{"formula": "monoclinic Ag2Na2KBr5", "sg": "C2/m", "xc": "r2SCAN+rVV10 shifted to the HSE06 gap", "refractive index at 589 nm in a direction 7° from the a axis": 1.88, "refractive index along the b axis at 589 nm": 1.91, "index of refraction at 589 nm almost perpendicular to the ab-plane": 1.91}
{"formula": "monoclinic BaSe2S", "sg": "Cc", "xc": "r2SCAN+rVV10 shifted to the HSE06 gap", "refractive index along the b axis at 589 nm": 2.39, "589 nm refractive index for polarization 8° off the c-axis": 2.59, "principal refractive index at 589 nm (axis close to the bc-plane normal)": 3.00}
{"formula": "monoclinic CdNa2Si2S6", "sg": "Cc", "xc": "r2SCAN shifted to the HSE06 gap", "refractive index at 589 nm in a direction 23° from the a axis": 2.15, "refractive index along the b axis at 589 nm": 2.17, "589 nm refractive index for polarization 32° off the c-axis": 2.17}
{"formula": "monoclinic PaRbOS2", "sg": "P21/m", "xc": "r2SCAN+rVV10 shifted to the HSE06 gap", "refractive index at 589 nm in a direction 24° from the a axis": 2.03, "589 nm refractive index for polarization 40° off the c-axis": 2.18, "refractive index along the b axis at 589 nm": 2.35}
{"formula": "triclinic ZnBaP2O7", "sg": "P-1", "xc": "r2SCAN shifted to the HSE06 gap", "refractive index at 589 nm in a direction 16° from the b axis": 1.67, "589 nm refractive index for polarization 37° off the c-axis": 1.68, "refractive index at 589 nm in a direction 47° from the a axis": 1.69}
{"formula": "tetragonal Pt5Ta4Ge5", "sg": "I-4", "xc": "r2SCAN shifted to the HSE06 gap", "n(E ⊥ c) at 589 nm": 5.19, "index of refraction along c at a wavelength of 589 nm": 5.13}
{"formula": "Fr2Mg3H8", "sg": "C2/m", "xc": "r2SCAN shifted to the HSE06 gap", "589 nm refractive index for polarization 5° off the c-axis": 1.83, "refractive index along the b axis at 589 nm": 1.86, "principal refractive index at 589 nm (axis close to the bc-plane normal)": 1.86}
{"formula": "monoclinic BiSr3As", "sg": "P21/c", "xc": "r2SCAN+rVV10 shifted to the HSE06 gap", "589 nm refractive index for polarization 23° off the c-axis": 3.29, "refractive index along the b axis at 589 nm": 3.39, "refractive index at 589 nm in a direction 32° from the a axis": 3.72}
{"formula": "rhombohedral CuRb4CsSb2", "sg": "R-3m", "xc": "r2SCAN+rVV10 shifted to the HSE06 gap", "n(E ⊥ c) at 589 nm": 3.07, "index of refraction along c at a wavelength of 589 nm": 3.97}
{"formula": "monoclinic YBrCl2", "sg": "C2/m", "xc": "r2SCAN+rVV10 shifted to the HSE06 gap", "589 nm refractive index for polarization 17° off the c-axis": 1.78, "refractive index at 589 nm in a direction 36° from the a axis": 1.82, "refractive index along the b axis at 589 nm": 1.83}
{"formula": "monoclinic BiSrF5", "sg": "C2/c", "xc": "r2SCAN shifted to the HSE06 gap + spin-orbit coupling", "589 nm refractive index for polarization 31° off the c-axis": 1.73, "refractive index along the b axis at 589 nm": 1.75, "refractive index at 589 nm in a direction 34° from the a axis": 1.76}
{"formula": "triclinic C17H23Cl2N3O2Zn", "sg": "P1", "xc": "r2SCAN+rVV10 shifted to the HSE06 gap", "589 nm refractive index for polarization 44° off the c-axis": 1.59, "refractive index at 589 nm in a direction 27° from the a axis": 1.78, "refractive index at 589 nm in a direction 14° from the b axis": 1.85}
{"formula": "rhombohedral Na2GeO6H6", "sg": "R-3", "xc": "r2SCAN+rVV10 shifted to the HSE06 gap", "n(E ⊥ c) at 589 nm": 1.58, "index of refraction along c at a wavelength of 589 nm": 1.60}
{"formula": "trigonal Mg3Ge2O9H4", "sg": "P31m", "xc": "r2SCAN+rVV10 shifted to the HSE06 gap", "n(E ⊥ c) at 589 nm": 1.61, "index of refraction along c at a wavelength of 589 nm": 1.65}
{"formula": "orthorhombic Pu2ScLiO8", "sg": "Cmmm", "xc": "r2SCAN shifted to the HSE06 gap", "refractive index n along [100] at λ = 589 nm": 2.46, "refractive index along the b axis at 589 nm": 2.10, "index of refraction along c at a wavelength of 589 nm": 4.35}
{"formula": "monoclinic TlRbCsF3", "sg": "P21/m", "xc": "r2SCAN shifted to the HSE06 gap", "index of refraction at 589 nm almost perpendicular to the ab-plane": 1.67, "refractive index at 589 nm in a direction 9° from the a axis": 1.71, "refractive index along the b axis at 589 nm": 1.73}